DFT results

adsorbate-free Si(001)-(2×1), reaction PH3(g) → PH2* + H* (dissociative adsorption; PH2 goes to the Si atom and H to the Ge atom) at neighbouring atoms of two dimers in one row (bare Si and bare Ge), lateral cell area of 2.36 nm² by r2SCAN+rVV10 => transition-state interatomic distance of the P–Si bond made in the reaction 2.26 Å, transition-state interatomic distance of the H–Ge bond made in the reaction 1.81 Å, R(P-H) in the transition-state geometry, bond broken 1.80 Å, lower bound on ν_imag at the transition state 879 cm⁻¹
Si(110), with one H on each top Si atom, reaction PCl3 → PCl2* + Cl* (opening one of the surface's Si-Si bonds), 1.25 nm² cell by r2SCAN+rVV10 => dTS(P–Si) of the bond formed in the reaction 2.65 Å, dTS(Cl–Si) of the bond formed in the reaction 2.52 Å, P–Cl separation at the saddle point for the bond that breaks 2.74 Å, transition-state distance of the cleaved Si-Si bond 2.42 Å, TS imaginary frequency (lower bound) 167 cm⁻¹